Relaxed structures from a DFT study of one N2 molecule in borosilicate glass with four B to 15 Si (modelled as Si30B8O72)

They can include metastable forms, forms that only their symmetry keeps from distorting, and reference structures, such as a clean host or a free molecule. Many lattices were held, and may come from another functional. Learned potentials proposed many of the starting structures, and made any amorphous part.

A cell of the film with one added N2 (8 B, 2 N, 72 O and 30 Si atoms), relaxed in r2SCAN+rVV10:
112
Lattice="11.7856 0.0793 0.0335 0.0795 11.3864 0.1625 0.0335 0.163 11.7142" pbc="T T T"
Si 0.288 0.419 0.08
Si 5.596 4.113 0.236
O 6.077 0.428 0.527
O 9.213 3.177 0.588
O 7.6 7.123 0.823
Si 8.554 8.395 1.175
Si 6.153 10.284 1.211
O 7.665 9.738 1.294
O 0.655 0.727 1.619
B 9.733 3.348 1.834
O 5.787 3.75 1.805
O 1.48 5.795 2.151
O 10.516 2.377 2.362
O 11.767 7.69 2.376
O 1.246 3.197 2.491
O 9.495 4.514 2.506
Si 0.254 1.918 2.633
O 9.223 8.222 2.63
O 5.372 10.169 2.624
B 1.172 7.021 2.678
O 3.596 4.386 2.971
Si 2 4.531 3.022
Si 5.088 3.839 3.254
Si 10.515 7.684 3.4
O 1.997 7.61 3.578
B 10.09 4.88 3.695
O 5.001 2.399 4.001
O 10.265 6.194 3.951
O 0.348 1.267 4.101
Si 5.227 9.582 4.111
O 2.954 0.812 4.202
O 5.928 4.796 4.252
O 6.178 8.281 4.286
O 1.368 10.135 4.341
O 10.525 3.95 4.596
O 1.598 4.851 4.559
O 3.748 9.149 4.565
Si 1.486 0.275 4.657
O 10.891 8.55 4.728
Si 2.184 8.773 4.678
Si 3.922 1.809 5.052
O 5.697 10.701 5.191
O 8.469 8.943 5.352
O 7.515 6.421 5.545
Si 7.181 8.002 5.521
O 3.065 2.997 5.718
Si 6.597 5.086 5.696
Si 2.006 4.182 5.979
Si 9.941 8.852 6.005
O 7.649 3.935 6.109
O 1.774 8.198 6.135
O 1.429 0.414 6.245
Si 10.851 4.056 6.19
O 4.583 0.993 6.291
B 5.03 11.072 6.335
O 0.595 3.581 6.539
O 10.699 5.604 6.618
O 5.424 5.299 6.8
O 10.392 10.182 6.786
O 2.761 5.279 6.897
O 9.748 3.135 6.95
B 8.377 3.243 7.041
O 6.576 8.377 6.967
O 9.886 7.721 7.156
O 4.671 10.171 7.3
B 9.895 6.384 7.372
O 4.143 7.535 7.43
Si 4.109 5.9 7.543
B 1.485 8.419 7.456
Si 5.226 8.709 7.751
Si 1.269 11.28 7.887
O 1.341 9.671 7.965
O 7.718 2.618 8.057
O 8.765 0.219 8.152
O 11.492 0.41 8.281
O 1.286 7.374 8.32
Si 10.262 10.836 8.271
O 9.147 5.85 8.402
O 2.371 0.494 8.628
Si 7.993 1.344 9.016
O 4.15 5.564 9.125
N 1.97 3.328 9.246
O 5.57 8.774 9.323
O 10.304 9.757 9.473
O 6.577 0.84 9.605
Si 9.852 5.505 9.825
O 11.282 6.23 9.811
Si 0.816 7.056 9.85
O 10.153 3.926 9.942
Si 2.999 11.445 10.241
O 8.889 1.669 10.315
O 3.373 9.868 10.259
N 1.894 3.254 10.353
O 4.16 0.976 10.5
Si 3.598 6.006 10.589
O 1.987 6.185 10.556
Si 4.625 8.911 10.631
O 0.424 8.382 10.708
Si 5.68 1.342 10.867
Si 10.899 9.406 10.943
Si 9.92 2.706 10.964
O 8.947 6.04 11.028
O 1.729 0.327 11.101
O 5.833 2.929 11.081
O 4.158 7.442 11.055
O 11.314 1.954 11.253
O 6.746 5.344 11.507
O 4.15 4.898 11.639
B 7.776 6.209 11.701
O 9.723 8.678 11.759
O 11.282 10.731 11.784
O 5.414 9.542 11.855

A cell of the film with one added N2 (8 B, 2 N, 72 O and 30 Si atoms), relaxed in r2SCAN+rVV10:
112
Lattice="11.7856 0.0793 0.0335 0.0795 11.3864 0.1625 0.0335 0.163 11.7142" pbc="T T T"
Si 0.307 0.49 0.018
Si 5.612 4.15 0.254
O 5.981 0.419 0.526
O 9.229 3.226 0.598
O 7.623 7.183 0.827
Si 8.58 8.455 1.166
O 7.69 9.801 1.238
Si 6.148 10.269 1.185
N 2.326 8.95 1.316
O 0.621 0.72 1.583
N 2.73 9.955 1.569
B 9.743 3.381 1.848
O 5.796 3.773 1.82
O 1.471 5.759 2.164
O 10.525 2.408 2.372
O 11.735 7.63 2.39
O 1.281 3.156 2.475
O 9.495 4.539 2.532
Si 0.256 1.904 2.615
O 9.223 8.284 2.633
O 5.417 10.101 2.616
B 1.133 6.964 2.72
O 3.604 4.385 2.989
Si 2.006 4.497 3.027
Si 5.093 3.831 3.267
Si 10.487 7.696 3.415
B 10.066 4.906 3.731
O 1.901 7.505 3.699
O 4.997 2.378 3.989
O 10.18 6.227 4.004
O 0.351 1.23 4.073
Si 5.227 9.514 4.094
O 2.957 0.773 4.191
O 5.931 4.773 4.278
O 6.178 8.218 4.3
O 1.378 10.095 4.302
O 3.737 9.068 4.501
Si 1.484 0.233 4.627
O 10.533 3.976 4.617
O 1.583 4.788 4.563
O 10.897 8.578 4.722
Si 2.17 8.733 4.701
Si 3.925 1.772 5.038
O 5.674 10.645 5.17
O 8.47 8.911 5.352
Si 7.186 7.967 5.537
O 7.518 6.387 5.588
O 3.064 2.948 5.72
Si 6.602 5.05 5.723
Si 2.008 4.134 5.981
Si 9.946 8.859 6
O 7.655 3.895 6.117
O 1.404 0.344 6.214
Si 10.865 4.047 6.213
O 1.794 8.257 6.196
O 4.592 0.953 6.272
B 5.012 11.025 6.311
O 0.603 3.542 6.564
O 10.737 5.592 6.658
O 5.427 5.241 6.829
O 10.378 10.2 6.773
O 2.761 5.229 6.902
O 9.76 3.122 6.963
O 6.583 8.37 6.974
B 8.39 3.225 7.058
O 9.926 7.725 7.144
O 4.633 10.125 7.269
B 9.908 6.39 7.366
O 4.155 7.485 7.408
B 1.508 8.446 7.519
Si 4.107 5.855 7.55
Si 5.214 8.676 7.735
Si 1.267 11.291 7.884
O 7.739 2.612 8.085
O 1.349 9.687 8.053
O 8.772 0.208 8.189
O 11.488 0.42 8.275
Si 10.269 10.831 8.269
O 9.113 5.875 8.371
O 1.34 7.376 8.357
O 2.374 0.571 8.57
Si 8.017 1.344 9.05
O 4.128 5.535 9.134
O 5.543 8.762 9.307
O 10.338 9.718 9.438
O 6.604 0.845 9.644
Si 9.814 5.543 9.798
O 11.247 6.26 9.768
O 10.093 3.963 9.923
Si 0.815 7.025 9.861
Si 2.945 0.182 10.026
O 8.917 1.674 10.346
O 3.422 9.996 10.252
O 4.169 1.128 10.418
Si 3.558 5.992 10.585
O 1.937 6.08 10.561
Si 4.596 8.938 10.606
O 0.449 8.358 10.722
Si 5.685 1.389 10.87
Si 10.942 9.414 10.914
O 1.763 0.49 11.048
Si 9.921 2.755 10.966
O 8.927 6.102 11.001
O 4.028 7.486 10.982
O 5.899 2.966 11.11
O 11.342 2.047 11.238
O 6.738 5.408 11.539
O 4.16 4.925 11.653
B 7.774 6.27 11.704
O 11.349 10.78 11.672
O 9.771 8.731 11.774
O 5.434 9.482 11.844

A cell of the film with one added N2 (8 B, 2 N, 72 O and 30 Si atoms), relaxed in r2SCAN+rVV10:
112
Lattice="11.7856 0.0793 0.0335 0.0795 11.3864 0.1625 0.0335 0.163 11.7142" pbc="T T T"
Si 5.56 4.182 0.291
O 5.904 0.397 0.634
O 9.64 3.735 0.618
O 7.585 7.228 0.774
Si 6.129 10.203 1.119
Si 8.569 8.465 1.16
O 7.687 9.817 1.281
O 0.529 0.787 1.488
B 9.985 3.704 1.926
O 5.796 3.88 1.86
O 1.236 5.609 2.206
O 11.67 7.641 2.402
O 5.254 9.812 2.429
O 10.565 2.593 2.46
Si 0.235 1.873 2.635
O 1.365 3.036 2.622
O 9.737 4.837 2.644
O 9.15 8.209 2.64
B 1.021 6.872 2.692
O 3.564 4.471 2.998
Si 1.961 4.458 3.102
Si 5.032 3.851 3.271
Si 10.459 7.819 3.462
O 1.909 7.39 3.566
O 4.922 2.34 3.846
B 10.167 5.112 3.917
Si 5.222 9.287 3.948
O 2.912 0.708 4.019
O 0.279 1.026 4.009
O 6.323 8.114 4.143
O 1.495 9.954 4.222
O 10.276 6.422 4.283
O 5.843 4.7 4.371
Si 1.493 0.102 4.531
O 3.801 8.735 4.473
O 1.577 4.763 4.649
Si 2.203 8.556 4.632
O 10.78 8.918 4.622
O 10.506 4.101 4.759
Si 3.883 1.681 4.888
O 5.597 10.505 4.957
Si 7.154 7.821 5.502
O 3.039 2.832 5.626
O 7.517 6.254 5.588
O 8.428 8.784 5.576
Si 6.557 4.955 5.792
Si 1.986 3.979 6.009
Si 9.96 8.984 6.025
O 1.499 0.231 6.123
O 4.562 0.823 6.08
O 1.69 8.058 6.086
B 4.915 10.885 6.085
O 7.58 3.779 6.189
Si 10.899 4.028 6.334
O 0.595 3.329 6.559
O 6.284 8.138 6.81
O 10.194 10.362 6.836
O 5.399 5.181 6.91
O 11.029 5.549 6.858
O 2.726 4.97 7.041
O 10.391 7.799 7.018
O 4.401 9.972 6.979
O 9.732 3.176 7.059
B 8.364 3.244 7.175
B 10.196 6.499 7.338
O 3.904 7.331 7.342
B 1.498 8.296 7.426
N 7.035 10.89 7.435
Si 4.036 5.724 7.605
Si 4.941 8.553 7.556
Si 1.446 11.164 7.802
O 1.503 9.561 7.925
N 7.488 10.127 8.105
O 11.718 0.323 8.272
O 7.753 2.735 8.282
O 9.227 6.136 8.253
O 1.269 7.299 8.339
Si 10.383 10.925 8.356
O 2.552 0.429 8.499
O 9.153 0.579 8.588
O 5.253 8.746 9.117
O 4.119 5.531 9.204
Si 8.123 1.559 9.333
O 10.367 9.695 9.409
Si 9.778 5.704 9.719
O 6.745 0.876 9.824
O 10.068 4.116 9.8
O 11.204 6.394 9.927
Si 0.811 7.094 9.892
Si 2.967 0.167 10.035
O 4.239 1.061 10.388
O 3.32 9.973 10.441
Si 3.544 6.014 10.644
O 1.93 6.158 10.605
Si 4.553 8.932 10.558
O 8.781 2.062 10.715
O 0.51 8.464 10.73
O 8.742 6.233 10.796
Si 10.959 9.468 10.908
O 1.762 0.642 10.964
Si 5.699 1.378 10.964
Si 10.015 3.046 11.002
O 11.369 2.185 11.108
O 4.079 7.484 11.063
O 5.827 2.964 11.205
O 6.661 5.44 11.519
Si 0.322 0.77 11.622
B 7.674 6.339 11.618
O 5.629 9.527 11.572
O 11.323 10.904 11.551
O 4.094 4.929 11.715
O 9.807 8.796 11.813

A cell of the film with one added N2 (8 B, 2 N, 72 O and 30 Si atoms), relaxed in r2SCAN+rVV10:
112
Lattice="11.7856 0.0793 0.0335 0.0795 11.3864 0.1625 0.0335 0.163 11.7142" pbc="T T T"
Si 0.311 0.432 0.113
O 5.35 9.274 0.222
Si 5.591 4.097 0.298
O 5.977 0.37 0.585
O 9.204 3.154 0.646
O 7.599 7.129 0.872
Si 8.548 8.403 1.227
O 7.642 9.736 1.335
Si 6.108 10.226 1.265
O 0.622 0.674 1.678
B 9.713 3.324 1.897
O 5.775 3.733 1.867
O 1.464 5.743 2.208
O 10.535 2.38 2.413
O 11.729 7.617 2.433
O 1.283 3.136 2.54
O 9.439 4.472 2.588
Si 0.259 1.882 2.682
B 1.139 6.962 2.741
O 9.201 8.219 2.688
O 5.351 10.099 2.69
O 3.6 4.378 3.052
Si 2.001 4.487 3.081
Si 5.086 3.804 3.319
Si 10.478 7.645 3.457
O 1.952 7.554 3.65
N 8.016 1.379 3.814
B 10.043 4.845 3.769
O 4.978 2.355 4.046
O 10.197 6.163 4.021
O 0.338 1.232 4.154
Si 5.197 9.515 4.176
O 2.941 0.754 4.257
O 5.941 4.737 4.325
O 6.146 8.215 4.369
O 1.344 10.09 4.377
O 1.573 4.796 4.614
O 3.716 9.089 4.624
Si 1.466 0.226 4.704
O 10.505 3.92 4.664
Si 2.148 8.726 4.737
N 8.218 1.003 4.841
O 10.867 8.515 4.777
Si 3.907 1.758 5.1
O 5.669 10.639 5.25
O 8.442 8.906 5.412
O 7.503 6.377 5.631
Si 7.16 7.956 5.601
O 3.046 2.943 5.766
Si 6.594 5.036 5.775
Si 1.991 4.129 6.031
Si 9.919 8.812 6.055
O 7.642 3.888 6.197
O 1.737 8.177 6.203
O 1.402 0.35 6.291
O 4.573 0.947 6.341
Si 10.844 4.015 6.258
B 5.009 11.021 6.393
O 0.587 3.532 6.609
O 10.699 5.563 6.689
O 10.386 10.138 6.834
O 5.407 5.245 6.864
O 9.748 3.089 7.02
O 2.744 5.218 6.958
O 6.56 8.338 7.047
B 8.379 3.194 7.121
O 9.86 7.677 7.2
B 9.868 6.342 7.415
O 4.648 10.127 7.364
O 4.123 7.484 7.469
B 1.478 8.39 7.532
Si 4.09 5.85 7.599
Si 5.197 8.661 7.815
Si 1.256 11.247 7.946
O 7.731 2.561 8.139
O 1.359 9.64 8.055
O 11.475 0.363 8.338
Si 10.259 10.774 8.326
O 9.093 5.805 8.425
O 1.294 7.338 8.389
O 8.838 11.532 8.395
O 2.34 0.512 8.671
Si 8.018 1.288 9.097
O 4.129 5.519 9.181
O 5.507 8.715 9.394
O 10.331 9.67 9.504
O 6.61 0.793 9.703
O 11.223 6.218 9.814
Si 9.8 5.484 9.853
Si 0.791 6.983 9.9
O 10.102 3.909 9.991
O 3.371 9.921 10.341
Si 3.006 11.5 10.279
O 8.937 1.609 10.381
O 4.173 1.047 10.469
Si 3.539 5.941 10.635
O 1.918 6.032 10.584
Si 4.557 8.879 10.696
O 0.431 8.303 10.787
Si 5.682 1.331 10.923
Si 9.926 2.691 11.024
Si 10.928 9.368 10.984
O 8.91 6.044 11.056
O 4.001 7.425 11.078
O 1.784 0.432 11.178
O 5.884 2.911 11.159
O 11.346 1.986 11.316
O 6.712 5.359 11.578
O 4.134 4.857 11.689
O 11.35 10.727 11.747
B 7.753 6.216 11.75
O 9.739 8.703 11.836

A cell of the film with one added N2 (8 B, 2 N, 72 O and 30 Si atoms), relaxed in r2SCAN+rVV10:
112
Lattice="11.4489 -0.1005 -0.371 -0.1003 11.3766 -0.0489 -0.3715 -0.049 11.5936" pbc="T T T"
O 6.87 5.484 -0.111
O 10.355 7.177 0.112
Si 2.621 10.592 0.103
Si 4.949 8.87 0.347
O 6.957 1.959 0.375
O 0.896 5.434 0.451
O 4.115 7.522 0.695
Si 10.173 8.672 0.713
O 11.297 3.334 0.842
O 4.037 10.133 0.783
B 0.984 4.159 0.935
O 6.42 8.815 0.994
O 2.187 3.578 1.164
O 9.026 4.652 1.285
Si 7.498 5.169 1.34
O 1.711 11.159 1.315
O 4.578 2.644 1.526
Si 6.191 2.497 1.688
O 8.941 8.653 1.749
Si 10.193 3.767 1.944
O 4.135 5.23 1.867
O 0.052 9.216 1.882
Si 3.515 3.745 2.05
O 6.709 3.981 2.08
O 7.404 6.562 2.139
Si 3.804 6.783 2.088
Si 7.454 8.179 2.079
O 11.029 0.217 2.314
Si 0.663 10.613 2.423
O 2.271 7 2.554
O 9.718 2.435 2.726
O 6.465 1.469 2.908
O 10.95 4.743 2.984
O 4.743 7.421 3.233
Si 10.548 1.24 3.461
O 7.009 8.736 3.523
O 3.148 3.579 3.624
B 10.667 5.834 3.739
O -0.04 7.064 3.898
O 1.334 10.339 3.875
Si 1.58 7.003 4.016
Si 5.525 8.5 4.132
O 4.761 9.919 4.141
O 9.574 0.54 4.541
Si 6.038 1.567 4.462
O 0.392 1.887 4.649
O 4.647 0.811 4.798
O 5.901 3.124 4.844
O 1.969 5.659 4.81
O 9.762 5.787 4.766
O 1.989 8.306 4.874
B 1.208 9.438 4.903
Si 2.843 4.326 5.034
B 4.311 10.865 5.008
O 7.168 0.935 5.413
O 5.695 7.886 5.592
Si 8.715 1.078 5.804
O 4.187 4.792 5.799
O 0.33 9.647 5.933
O 2.082 3.304 6.007
Si 1.177 1.979 6.065
Si 5.542 3.992 6.149
O 9.148 2.598 6.206
O 3.691 10.49 6.171
O 2.124 0.724 6.339
Si 10.265 5.829 6.313
O 6.708 5.068 6.411
O 11.03 4.447 6.645
Si 11.132 8.692 6.794
O -0.21 7.195 6.894
B 2.842 11.245 6.941
O 9.561 9.058 6.953
O 6.946 9.755 7.011
O 8.969 0.18 7.115
Si 6.063 8.396 7.06
Si 10.403 3.041 7.16
O 0.14 2.059 7.315
O 9.037 5.846 7.337
O 5.353 3.018 7.431
Si 8.448 10.079 7.549
Si 7.47 5.814 7.613
O 7.02 7.337 7.797
O 4.675 8.431 7.858
O 2.783 11.045 8.298
O 0.494 9.126 8.523
O 9.913 3.084 8.687
N 2.352 4.562 8.818
Si 5.244 2.513 8.962
O 7.144 5.056 8.998
O 3.938 1.608 9.138
O 8.427 10.028 9.148
O 2.6 7.647 9.249
Si 4.201 7.795 9.251
B 3.162 0.516 9.385
O 6.588 1.684 9.361
N 1.602 4.059 9.467
O 4.887 6.36 9.558
Si 1.2 8.296 9.727
B 9.445 3.705 9.816
O 5.094 3.78 9.97
Si 5.886 5.188 10.024
O 9.882 4.963 10.149
O 0.195 7.082 10.102
O 4.718 8.875 10.341
B 8.733 10.519 10.377
O 2.672 0.3 10.641
O 8.545 3.017 10.595
Si 7.551 1.732 10.675
O 8.401 0.371 10.842
Si 10.845 6.081 10.81
O 1.486 9.291 10.978
O 9.501 9.743 11.191

A cell of the film with one added N2 (8 B, 2 N, 72 O and 30 Si atoms), relaxed in r2SCAN+rVV10:
112
Lattice="11.4489 -0.1005 -0.371 -0.1003 11.3766 -0.0489 -0.3715 -0.049 11.5936" pbc="T T T"
O 6.844 5.474 -0.109
O 10.385 7.159 0.149
Si 2.685 10.547 0.133
O 6.941 1.972 0.361
O 0.914 5.397 0.405
Si 4.991 8.817 0.36
O 4.187 7.444 0.684
Si 10.169 8.652 0.746
O 11.274 3.348 0.872
B 0.971 4.141 0.939
O 4.062 10.044 0.857
O 6.476 8.783 0.975
O 2.162 3.547 1.19
O 8.988 4.626 1.286
Si 7.465 5.153 1.346
O 1.759 11.153 1.316
O 4.553 2.623 1.514
Si 6.165 2.484 1.677
O 8.976 8.588 1.826
O 4.098 5.202 1.932
O 0.057 9.247 1.868
Si 10.166 3.775 1.967
Si 3.491 3.707 2.072
O 6.669 3.968 2.083
Si 3.805 6.767 2.092
Si 7.466 8.151 2.104
O 7.376 6.535 2.161
O 11.081 0.257 2.304
Si 0.692 10.627 2.419
O 2.265 7.042 2.511
O 9.718 2.438 2.758
O 6.439 1.449 2.889
O 10.9 4.774 3
O 4.721 7.428 3.244
Si 10.575 1.248 3.471
O 6.988 8.733 3.525
O 3.14 3.506 3.646
B 10.639 5.887 3.728
O -0.029 7.088 3.879
O 1.352 10.342 3.874
Si 1.59 7.014 3.983
Si 5.506 8.507 4.139
O 4.75 9.929 4.156
O 9.611 0.51 4.538
Si 6.042 1.553 4.451
O 0.406 1.908 4.671
O 2.002 5.657 4.74
O 9.721 5.888 4.746
O 4.644 0.821 4.819
O 5.94 3.113 4.838
O 2.001 8.301 4.866
B 1.233 9.442 4.904
Si 2.849 4.318 5.025
B 4.291 10.876 5.018
O 7.182 0.894 5.369
O 5.683 7.895 5.601
Si 8.723 1.065 5.775
O 4.205 4.782 5.772
O 0.37 9.665 5.945
O 2.071 3.349 6.04
Si 1.171 2.02 6.098
O 9.13 2.603 6.134
Si 5.561 3.988 6.133
O 3.644 10.499 6.166
Si 10.243 5.882 6.288
O 2.114 0.77 6.404
O 6.717 5.071 6.413
O 10.993 4.479 6.565
O -0.204 7.221 6.888
O 9.58 9.092 6.945
O 6.958 9.762 7.006
B 2.823 11.255 6.965
O 8.964 0.206 7.116
Si 10.355 3.089 7.102
Si 6.063 8.413 7.064
Si -0.299 8.817 7.169
O 0.106 2.111 7.325
O 9.034 5.89 7.334
O 5.364 3.013 7.412
Si 8.458 10.099 7.548
Si 7.468 5.827 7.616
O 7.004 7.345 7.805
O 4.677 8.466 7.867
O 2.786 11.022 8.32
O 0.503 9.138 8.536
O 9.808 3.179 8.605
Si 5.246 2.514 8.944
O 7.151 5.065 9.004
O 3.951 1.595 9.113
O 8.433 10.032 9.146
O 2.602 7.641 9.242
Si 4.201 7.804 9.247
O 6.593 1.692 9.349
B 3.223 0.48 9.401
O 4.888 6.365 9.534
Si 1.207 8.297 9.731
B 9.403 3.738 9.788
O 5.081 3.787 9.94
Si 5.878 5.19 10.016
O 0.19 7.095 10.108
N -0.248 0.673 10.244
O 9.86 4.978 10.157
O 4.718 8.869 10.353
B 8.699 10.5 10.393
N 0.232 1.647 10.48
O 8.56 2.998 10.586
O 2.83 0.238 10.683
Si 7.545 1.729 10.669
Si 10.851 6.077 10.81
O 8.364 0.353 10.858
O 1.515 9.283 10.986
O 9.408 9.696 11.229

A cell of the film with one added N2 (8 B, 2 N, 72 O and 30 Si atoms), relaxed in r2SCAN+rVV10:
112
Lattice="11.4489 -0.1005 -0.371 -0.1003 11.3766 -0.0489 -0.3715 -0.049 11.5936" pbc="T T T"
O 6.816 5.492 -0.092
O 10.279 7.164 0.082
Si 2.754 10.534 0.185
Si 5.06 8.812 0.331
O 7.052 2.03 0.364
O 0.846 5.443 0.434
O 4.261 7.44 0.672
Si 10.2 8.656 0.713
O 6.554 8.76 0.922
O 4.168 10.056 0.855
O 2.248 3.71 1.164
B 1.028 4.315 1.161
O 9.037 4.583 1.152
Si 7.528 5.165 1.32
O 4.634 2.697 1.385
O 1.851 11.095 1.41
Si 6.229 2.524 1.655
O 9.025 8.672 1.817
O 0.126 9.148 1.838
O 0.039 3.743 1.891
Si 3.587 3.735 2.042
O 4.206 5.232 2.021
O 6.761 3.988 2.114
O 7.514 6.55 2.145
Si 3.859 6.793 2.088
Si 7.531 8.172 2.082
Si 10.017 3.776 2.154
O 11.084 0.134 2.262
O 2.292 7.039 2.411
Si 0.726 10.531 2.434
O 9.634 2.267 2.596
O 6.39 1.469 2.868
O 4.724 7.498 3.245
Si 10.535 1.154 3.38
O -0.108 6.572 3.375
O 9.973 4.619 3.536
O 7.016 8.76 3.488
O 3.272 3.393 3.6
B 10.382 5.879 3.791
Si 1.447 6.814 3.768
O 1.291 10.238 3.931
Si 5.548 8.548 4.135
O 4.785 9.963 4.188
Si 6.021 1.545 4.438
O 9.595 0.43 4.481
O 1.991 5.507 4.533
O 0.349 1.877 4.571
O 4.608 0.847 4.831
O 1.58 8.048 4.788
O 5.99 3.094 4.876
Si 2.88 4.228 4.941
O 9.875 6.506 4.893
B 1.077 9.308 4.921
B 4.272 10.899 5.032
O 7.156 0.804 5.3
O 5.748 7.915 5.586
Si 8.696 1.012 5.698
O 4.19 4.732 5.749
O 2.057 3.284 5.939
Si 1.105 1.993 6.006
O 9.055 2.576 5.995
O 0.379 9.626 6.056
Si 5.563 3.974 6.151
O 3.593 10.508 6.154
O 2.007 0.732 6.384
O 10.878 4.531 6.382
O 6.698 5.08 6.446
Si 10.275 6.029 6.393
Si 10.262 3.134 6.942
B 2.757 11.259 6.948
O 9.592 9.082 7.035
O 6.959 9.768 7.048
O 8.961 0.199 7.065
Si 6.067 8.417 7.07
O 0.024 2.166 7.204
O -0.105 7.231 7.248
Si -0.272 8.847 7.334
O 5.363 3.005 7.436
O 9.023 5.931 7.382
Si 7.458 5.837 7.646
Si 8.461 10.117 7.572
O 6.98 7.349 7.843
O 4.655 8.449 7.832
O 2.752 11.059 8.309
O 9.711 3.246 8.443
O 0.503 9.274 8.688
Si 5.296 2.498 8.97
O 7.147 5.069 9.033
O 4.05 1.522 9.169
O 2.596 7.677 9.237
Si 4.198 7.801 9.229
O 8.437 10.108 9.169
B 3.242 0.456 9.414
O 6.677 1.724 9.358
O 4.861 6.349 9.525
B 9.43 3.762 9.679
Si 1.23 8.333 9.801
N 1.232 2.905 9.889
O 5.09 3.771 9.96
O 9.925 4.985 10.046
Si 5.86 5.189 10.029
O 0.207 7.14 10.159
O 4.753 8.863 10.322
N 0.591 2.158 10.408
B 8.769 10.546 10.41
O 8.691 2.993 10.541
O 2.824 0.208 10.694
Si 7.642 1.762 10.669
Si 10.82 6.099 10.795
O 8.46 0.392 10.905
O 1.596 9.24 11.091
O 9.523 9.735 11.201

A cell of the film with one added N2 (8 B, 2 N, 72 O and 30 Si atoms), relaxed in r2SCAN+rVV10:
112
Lattice="11.4489 -0.1005 -0.371 -0.1003 11.3766 -0.0489 -0.3715 -0.049 11.5936" pbc="T T T"
O 6.906 5.398 -0.089
Si 2.51 10.594 -0.051
O 10.33 7.131 -0.044
Si 4.839 8.936 0.268
O 0.962 5.477 0.362
O 7.067 1.954 0.467
Si 10.15 8.625 0.545
O 3.976 10.261 0.6
O 3.913 7.68 0.703
B 1.083 4.227 0.903
O 6.286 8.818 0.956
O -0.04 3.463 1.149
O 1.511 11.024 1.135
O 2.3 3.707 1.191
O 9.139 4.712 1.256
Si 7.59 5.173 1.349
O 4.714 2.806 1.498
O 8.833 8.706 1.455
O 4.309 5.383 1.732
Si 6.296 2.535 1.759
Si 10.283 3.76 1.875
O -0.043 9.085 1.855
Si 3.667 3.926 2.01
Si 7.41 8.207 1.958
O 7.435 6.593 2.086
Si 3.812 6.871 2.083
O 6.891 3.983 2.178
O 10.968 0.143 2.27
Si 0.557 10.505 2.331
O 9.746 2.412 2.587
O 2.304 6.859 2.659
N 3.526 0.742 2.777
O 6.449 1.492 2.991
O 11.063 4.662 2.964
N 2.62 1.306 3.088
O 4.753 7.555 3.197
Si 10.512 1.214 3.383
O 7.079 8.773 3.43
O 3.35 3.872 3.598
B 10.744 5.703 3.773
O 1.283 10.233 3.752
O -0.024 6.978 3.96
Si 1.595 6.951 4.108
Si 5.635 8.529 4.123
O 4.939 9.969 4.281
O 9.512 0.55 4.457
Si 6.091 1.618 4.563
O 0.306 1.879 4.627
O 9.863 5.556 4.808
B 1.146 9.397 4.826
O 5.876 3.18 4.875
O 1.984 8.305 4.894
O 1.97 5.66 4.991
O 4.776 0.818 5.054
Si 2.919 4.362 5.077
B 4.45 10.86 5.177
O 7.247 1.073 5.522
O 5.855 7.804 5.531
Si 8.813 1.092 5.809
O 0.206 9.602 5.802
O 2.188 3.171 5.857
Si 1.218 1.901 5.96
O 4.194 4.794 5.974
O 2.107 0.574 6.105
O 9.337 2.568 6.249
Si 5.569 3.991 6.229
O 3.75 10.444 6.275
Si 10.349 5.717 6.354
O 6.748 5.055 6.458
Si 11.114 8.64 6.711
O -0.204 7.145 6.84
B 2.797 11.217 6.883
Si 6.152 8.322 7.019
O 9.554 8.975 6.979
O 6.969 9.725 6.955
O 9.08 0.113 7.055
Si 10.586 2.963 7.228
O -0.262 4.506 7.162
O 0.321 1.997 7.316
O 9.108 5.729 7.363
O 5.443 2.965 7.475
Si 8.466 10.051 7.513
Si 7.545 5.775 7.649
O 7.142 7.318 7.797
O 4.748 8.297 7.79
O 2.609 11.152 8.232
O 0.566 9.086 8.375
O 10.095 2.909 8.76
Si 5.282 2.456 9.002
O 7.187 5.032 9.032
O 3.973 1.555 9.148
O 2.624 7.541 9.125
O 8.356 10.089 9.108
Si 4.222 7.718 9.19
B 3.052 0.571 9.332
O 6.613 1.63 9.447
O 4.923 6.315 9.587
Si 1.23 8.228 9.579
B 9.555 3.596 9.821
O 5.114 3.74 9.981
Si 5.92 5.137 10.046
O 0.191 7.044 9.959
O 9.955 4.879 10.081
O 4.658 8.843 10.266
B 8.785 10.519 10.322
O 2.465 0.382 10.551
O 8.618 2.961 10.598
Si 7.609 1.692 10.734
Si 10.878 6.05 10.697
O 1.514 9.237 10.81
O 8.457 0.326 10.901
O 9.654 9.717 11.007
